Calculations on IrPt2 (space group I4/mmm) with MS0 yield an atomic volume of 14.4 Å^3/atom. With PBEsol, we obtain for AgIrCaBaN (space group Imma) (remark: without LO-TO splitting) an ω$_{max}$(Γ) of 880 1/cm.